Computed values

Q: What does DFT (r2SCAN) give for Cu<sub>2</sub>GeSe<sub>4</sub> in I-42m?
A: The magnetic moment per atom is 0.00 Bohr magnetons per atom.